Simulation summary

compound; case; theory; remark; Bader charge of Zr (ground state) [e]; Bader charge of Zr (with the core hole, counting its charge) [e]; range of the initial-state Zr 3d5/2 shifts over the like atoms (highest less lowest) [eV]
bare monoclinic ZrO2(-111); "surface Zr atom (bonded to 6 O, and to F of the adsorbate; 0.8 Å below the adsorbate-free surface's top heavy atom; one of 2 alike) beside reacted hexafluorobutadiene (split into C4F4 (on O and Zr) and 2 × F (on Zr)), coverage 0.75 per nm²"; r2SCAN on r2SCAN+rVV10 geometries; other products may be lower; 2.70; 2.77; 0.24